* Tl4Y3BiTe8 in R-3m: r²SCAN+rVV10 mean Bader basin volume (Tl) 32.0 Å³, mean Bader basin volume (Y) 16.7 Å³, mean Bader basin volume (Bi) 26.2 Å³, mean Bader basin volume (Te) 43.2 Å³
* AuGe3Pd4Y2 in P-4m2: r2SCAN meta-GGA mean Bader charge (Y) 1.82 e, mean Bader charge (Pd) -0.72 e, mean Bader charge (Au) -0.63 e, mean Bader charge (Ge) -0.04 e